CsAu3S2 (space group No. 166) was studied in HSEsol, where its enthalpy of formation equals -0.50 eV atom⁻¹.

Within r²SCAN+rVV10, CdV2O6 (space group No. 64) is found to have an enthalpy of formation of -2.32 eV atom⁻¹.

As measured, VO (Fm-3m) has a formation enthalpy of -100 kcal/mol (298 K). VO (space group No. 71) was studied in PBE+U, where its enthalpy of formation equals -2.07 eV atom⁻¹.

modified pyrochlore RbNiCrF6 (space group No. 74) was studied in r²SCAN+U, where its enthalpy of formation equals -2.85 eV atom⁻¹.

Within r2SCAN, Li3NiFeO5 (space group C2) is found to have an enthalpy of formation of -1.73 eV atom⁻¹.

As measured, YH3 (P-3c1) has a formation enthalpy of -64 kcal/mol (298.15 K). Within r2SCAN, hcp YH3 (space group No. 185) is found to have an enthalpy of formation of -0.71 eV atom⁻¹.

Fe2OCl4 (space group No. 12) was studied in r²SCAN+U, where its enthalpy of formation equals -1.14 eV atom⁻¹.

VP2O7 (space group C2/c) was studied in r²SCAN+U, where its enthalpy of formation equals -2.44 eV atom⁻¹.

Within PBE, CsBaPS4 (space group No. 11) is found to have an enthalpy of formation of -1.24 eV atom⁻¹.

As measured, Bi2O3 (monoclinic, P21/c) has a formation enthalpy of -574 kJ/mol (298 K). Bi2O3 (space group No. 227) was studied in PBE, where its enthalpy of formation equals -1.14 eV atom⁻¹.

Within r2SCAN, FeNbO4 (space group No. 109) is found to have an enthalpy of formation of -2.36 eV atom⁻¹.

Zr2IBr3 (space group No. 11) was studied in r²SCAN+rVV10, where its enthalpy of formation equals -1.37 eV atom⁻¹.